{"compound": "Rh5Pt4", "space_group": "I4/mmm", "method": "DFT-PBEsol", "formation energy per atom [eV atom⁻¹]": 0.0}
{"compound": "Ti3Ni2AgAl15", "space_group": "Cm", "method": "DFT-r2SCAN", "unit-cell parameter a [Å]": 4.980, "b [Å]": 8.628, "cell parameter along the c axis [Å]": 15.28, "volumetric mass density [g/cm^3]": 3.936, "mean distance to the closest neighbouring atom [Å]": 2.667, "lattice parameter β (conventional cell) [deg]": 96.30}
{"compound": "spinel CuCr2Te4", "system": "two-up, two-down spin sequence", "method": "DFT-r2SCAN", "magnetic moment [Bohr magnetons per atom]": 0.0, "measured": "CuCr2Te4 (normal spinel, Fd-3m): saturation moment per atom 0.704 μB"}
{"compound": "ordered Sn0.25Si0.75O2", "space_group": "Immm", "system": "uniaxially strained by -2.25% along [100]", "method": "rigid-ion Morse (force field)", "cell volume per atom [Å³ per atom]": 9}
{"compound": "β-SnS", "space_group": "Cmcm", "method": "TASK", "median energy of optical transitions [eV]": 3.717}
{"compound": "ordered Mg0.5Zn0.5Se", "space_group": "I-42d", "method": "DFT-HSE06", "formation energy per atom [eV atom⁻¹]": -1.1}
{"compound": "C6Br4O6Ru2", "space_group": "C2/m", "method": "r²SCAN0+SOC", "computed direct band gap [eV]": 4.501}
{"compound": "Ir2AlB", "space_group": "Cmcm", "method": "DFT-r2SCAN", "formation energy per atom [eV atom⁻¹]": -0.6}
{"compound": "Ta2Ru5Co", "space_group": "P4/mmm", "system": "+3% biaxial strain in the (100) plane", "method": "DFT-r2SCAN", "cell volume per atom [Å³ per atom]": 14}
{"compound": "Ta3RhFe2Al3", "space_group": "P-62m", "method": "DFT-PBEsol", "remark": "doubtful: the average over energy may be far from the value at the Fermi level itself, and can even change the other way", "average DOS within approximately ±0.2 eV of the Fermi level [states/eV per atom]": 0.660}
{"compound": "rhodochrosite (MnCO3)", "space_group": "R-3c", "system": "-2% uniaxial strain along [0001]", "method": "MACE-MPA-0 (machine-learned potential)", "E_strain [meV/atom]": 1.422, "uniaxial stress (tension positive) [GPa]": -2.067}
{"compound": "Mn6SSe4Te", "space_group": "P3m1", "method": "MACE-MPA-0 (machine-learned potential)", "cell volume per atom [Å³ per atom]": 27}
{"compound": "TiWRu3Co3", "space_group": "P-4m2", "method": "DFT-r2SCAN", "average DOS within approximately ±0.2 eV of the Fermi level [states/eV per atom]": 0.999}
{"compound": "Zr2TiAg3", "space_group": "P4/mmm", "method": "WC", "average DOS within approximately ±0.2 eV of the Fermi level [states/eV per atom]": 0.982, "spin polarization around the Fermi energy [%]": 2.51, "maximum local spin moment [Bohr magnetons]": 0.641}
{"compound": "Na2AuCoO4", "space_group": "Pm", "method": "LMBJ", "magnetic moment [Bohr magnetons per atom]": 0.0}
{"compound": "Cr5Te6Se2", "space_group": "C2/m", "method": "DFT-r2SCAN", "computed bandgap [eV]": 0.0}
{"compound": "rhombohedral sulfur", "system": "under an applied pressure of 1.5 GPa", "method": "GW (G0W0 from r²SCAN)", "computed bandgap [eV]": 3.6, "measured": "S (Fddd) at ambient pressure: band gap 2.5 eV"}
{"compound": "HfTi2Zn2Al2", "space_group": "C2/m", "system": "+1.5% biaxial strain in the (001) plane", "method": "WC", "computed bandgap [eV]": 0.0}
{"compound": "SiH4", "space_group": "C2/c", "method": "rev-vdW-DF2", "direction-averaged hole mass m_h (harmonic mean) [m₀]": 1.397, "median energy of optical transitions [eV]": 8.344}
{"compound": "La6Bi3PTe2", "space_group": "C2/m", "method": "HSE12", "cell volume per atom [Å³ per atom]": 34}
{"compound": "TiCo2NiSi5", "space_group": "P3m1", "method": "MACE-MPA-0 (machine-learned potential)", "formation energy per atom [eV atom⁻¹]": -0.5}
{"compound": "CuNiAl", "space_group": "P3m1", "method": "vdW-DF-cx", "average DOS within approximately ±0.2 eV of the Fermi level [states/eV per atom]": 0.695}
{"compound": "La8Cu2Ag", "space_group": "C2/m", "system": "(010) biaxial strain, ε = -2.4%", "method": "DFT-HSE06", "average DOS within approximately ±0.4 eV of the Fermi level [states/eV per atom]": 0.782}
{"compound": "Sn4TeS7", "space_group": "R3m", "system": "on the lattice of Mo4TeS7", "method": "rev-vdW-DF2", "average DOS within approximately ±0.4 eV of the Fermi level [states/eV per atom]": 0.394}